[r²SCAN] GaMg (R-3m): product of resistivity and electron mean free path in the ab plane = 7.528 10⁻¹⁶ Ω m², ρλ along the c-axis = 9.917 10⁻¹⁶ Ω m²